Simulation summary

Calculations on a free-standing (101) film of 5 cation layers cut from tetragonal (P42/nmc) Hf0.5Zr0.5O2 (indexed on a 3.6 × 3.6 × 5.2 Å cell, Hf and Zr in alternate planes, at -3% biaxial strain, bare) with r2SCAN+rVV10 (remark: not checked against measurements) yield an effective CN in cation plane 1, counted from the surface toward which the polarization points of 6.4, an effective CN in cation plane 2, counted from the surface toward which the polarization points of 7.0, an effective CN in cation plane 3, counted from the surface toward which the polarization points of 6.9, an effective CN in cation plane 4, counted from the surface toward which the polarization points of 7.1 and an effective CN in cation plane 5, counted from the surface toward which the polarization points of 6.6.
With r2SCAN+rVV10, we obtain for a vacuum-separated HfO2 (011) slab containing 8 cation layers and constructed from the monoclinic structure (space group P21/c) (with 1 × (O replaced by 2 Cl) on each face per 37 Å² cell) (remark: not checked against measurements) an ECoN in cation layer 1 from the surface (mean of both sides) of 5.7, an ECoN in cation layer 2 from the surface (mean of both sides) of 6.4, an ECoN in cation layer 3 from the surface (mean of both sides) of 6.8 and an ECoN in cation layer 4 from the surface (mean of both sides) of 6.7.
Calculations on a free-standing (112) film of 8 cation layers cut from tetragonal (P42/nmc) ZrO2 (indexed on a 3.6 × 3.6 × 5.2 Å cell, with 1 NH3 taken up on each face per 37 Å² cell) with r2SCAN+rVV10 (remark: not checked against measurements; it may have no barrier to the lower form; sensitive to the arrangement of H; only metastable) yield an ECoN in cation layer 1 (numbered from the side with the higher vacuum level) of 5.7, an ECoN in cation layer 2 (numbered from the side with the higher vacuum level) of 6.1, an ECoN in cation layer 3 (numbered from the side with the higher vacuum level) of 7.1, an ECoN in cation layer 4 (numbered from the side with the higher vacuum level) of 6.4, an ECoN in cation layer 5 (numbered from the side with the higher vacuum level) of 6.5 and an ECoN in cation layer 6 (numbered from the side with the higher vacuum level) of 6.8.
Calculations on a free-standing (11-20) film of 3 cation layers cut from wurtzite (P63mc) ZnO (bare) with r2SCAN+rVV10 (remark: not checked against measurements) yield an ECoN in cation layer 1 from the surface (mean of both sides) of 2.9 and an ECoN in cation layer 2 from the surface (mean of both sides) of 4.0.
With r2SCAN+rVV10, we obtain for an unsupported (11-20) slab of corundum-type α-Ga2O3 (space group R-3c) containing 6 cation layers (indexed on a 5.0 × 5.0 × 13.4 Å cell, with 2 H2O taken up on each face per 39 Å² cell) (remark: not checked against measurements) an ECoN in cation layer 1 from the surface (mean of both sides) of 5.2, an ECoN in cation layer 2 from the surface (mean of both sides) of 5.6 and an ECoN in cation layer 3 from the surface (mean of both sides) of 5.7.
Calculations on a free-standing (10-10) film of 12 cation layers cut from α (corundum, R-3c) Al2O3 (indexed on a 4.8 × 4.8 × 13.0 Å cell, with 2 × (O added as a peroxide) on each face per 62 Å² cell) with r2SCAN+rVV10 (remark: not checked against measurements) yield an ECoN in cation layer 1 from the surface (mean of both sides) of 4.1, an ECoN in cation layer 2 from the surface (mean of both sides) of 5.3, an ECoN in cation layer 3 from the surface (mean of both sides) of 5.7, an ECoN in cation layer 4 from the surface (mean of both sides) of 5.8, an ECoN in cation layer 5 from the surface (mean of both sides) of 5.8 and an ECoN in cation layer 6 from the surface (mean of both sides) of 5.8.
With r2SCAN+rVV10, we obtain for a free-standing (11-20) film of 10 cation layers cut from wurtzite (P63mc) AlN (with 3 HF taken up on each face per 27 Å² cell) (remark: not checked against measurements) an ECoN in cation layer 1 from the surface (mean of both sides) of 3.8, an ECoN in cation layer 2 from the surface (mean of both sides) of 4.0, an ECoN in cation layer 3 from the surface (mean of both sides) of 4.0, an ECoN in cation layer 4 from the surface (mean of both sides) of 4.0 and an ECoN in cation layer 5 from the surface (mean of both sides) of 4.0.
Calculations on a free-standing brookite TiO2 nanosheet with (010) faces and 8 cation layers (indexed on a 9.2 × 5.4 × 5.1 Å cell, bare) with r2SCAN+rVV10 (remark: not checked against measurements) yield an ECoN in cation layer 1 from the surface (mean of both sides) of 4.5, an ECoN in cation layer 2 from the surface (mean of both sides) of 5.5, an ECoN in cation layer 3 from the surface (mean of both sides) of 5.7 and an ECoN in cation layer 4 from the surface (mean of both sides) of 5.7.